Simulation summary

PBEsol on HSE06 geometries predicts that the W_Ga defect in α-GaN (charge +2, spin 1/2, about Cs symmetry, nucleus: Ga with 4 N at 1.92 to 2.03 Å, 3.27 Å from the atom with the most spin, mean of 2 alike) has a nuclear quadrupole coupling constant (NQCC) of gallium-69 of 28.1 MHz and a Voronoi atomic spin population ρ of 0.008 electrons.
DD-PBE0 on HSE06 geometries predicts that the Ca_Ga–Va_Ga complex in beta-Ga2O3 (space group C2/m) (charge -1, spin 1/2, on the Ga site with 4 O at a mean 1.84 Å and the Ga site with 6 O at a mean 2.00 Å, about C1 symmetry, nucleus: Ga with 6 O at 1.93 to 2.18 Å, 2.18 Å from the atom with the most spin) has a nuclear quadrupole coupling constant (NQCC) of gallium-69 of 22.6 MHz and a Voronoi atomic spin population ρ of 0.002 electrons.